DFT results

HSE06 hybrid DFT run on monoclinic Mo1 Se4 Sn1 (Cm, no. 8) finished: calculated E_g = 0.0 eV
HSE06 hybrid DFT run on (100) tetragonal Ag2 Ge1 Hg1 Se4 surface (I-42m, no. 121), 5.9 Å film finished: calculated E_g = 2.0 eV
HSE06@PBE run on Ga5PAs4 (Imm2) finished: calculated E_g = 1.5 eV; vs experiment: GaP0.2As0.8 (alloy, F-43m): band gap 1.67 eV (polycrystal, 1e+17 carriers per cm³, 300 K, direct, electroreflectance)
MS0 run on (001) monoclinic Br2 Cl4 Tl2 W1 surface (C2/m, no. 12), 11.4 Å film finished: calculated E_g = 0.0 eV
sX-LDA run on tetragonal Ag1 Rh2 Zr2 (P4/mbm, no. 127) finished: calculated E_g = 0.0 eV
r2SCAN meta-GGA run on tetragonal ordered PbS0.25Se0.75 (P4/mmm, no. 123) finished: calculated E_g = 0.6 eV
HSE12s run on tetragonal In4 Sn1 Te5 (I4/mmm, no. 139) finished: calculated E_g = 0.0 eV
HISS run on (110) tetragonal Cd1 Mg1 S1 Se1 surface (P4/mmm, no. 123), 13.6 Å film finished: calculated E_g = 1.2 eV